Computed values

r2SCAN+rVV10 predicts that Cu2Ga2TaSe5 (space group Cm) has a ρ$_{calc}$ of 6.55 g cm⁻³, an energy relative to competing phases of 104 meV per atom, a cohesion energy of 4.16 eV atom⁻¹ and a D(E$_F$) of 0.16 per eV per atom.

r2SCAN gives Cd$_4$O$_3$Te (space group P-43m, No. 215) an E$_{form}$ of -0.9 eV atom⁻¹.

r2SCAN+rVV10 gives Mg$_2$NiP$_2$ (space group C2/m, No. 12) an E$_{form}$ of -0.6 eV atom⁻¹.

r2SCAN predicts that Be$_3$N$_3$Sc (space group P6$_3$/mmc, No. 194) has an atomic volume of 8 Å^3/atom.

r2SCAN gives MnO$_4$Ru$_8$Ti$_3$Zr$_{12}$ (space group R-3m, No. 166) an atomic volume of 16 Å^3/atom.

r2SCAN gives TaNbOs8 (space group Amm2) a modulus of rigidity (G) of 164 GPa and an E of 426 GPa.

r2SCAN gives GaMn$_2$N$_6$YZr$_2$ (space group Cm, No. 8) a modulus of rigidity (G) of 77 GPa and an E of 200 GPa.

r2SCAN gives the (101) surface of Be2ZnP2 (space group P-4m2) a surface energy σ of 0.7 J m-2.

HSE06 gives V5Re5O24 (space group C2) a computed electronic band gap of 1.1 eV.

r2SCAN+U predicts that Fe$_6$Li$_{10}$O$_{32}$P$_8$V (space group P1, No. 1) has a ρ$_{calc}$ of 3.44 g cm⁻³ and an energy relative to competing phases of 21 meV per atom.

PBEsol+DMFT at 600 K with a fixed double counting, paramagnetic predicts that FeP$_3$Si$_2$ (space group Imm2, No. 44) (double counting: fixed, bands: pbesol, kelvin: 600) has a computed paramagnetic-phase band gap from dynamical mean-field theory of 0.0 eV, a largest long-lived local moment along one axis in paramagnetic DMFT of 1.71 μ_B and a largest unscreened (instantaneous) local moment along one axis within DMFT of 2.14 μ_B.

r2SCAN gives Ge$_2$O$_6$Tc (space group P2$_1$/c, No. 14) a modulus of rigidity (G) of 122 GPa and an E of 314 GPa.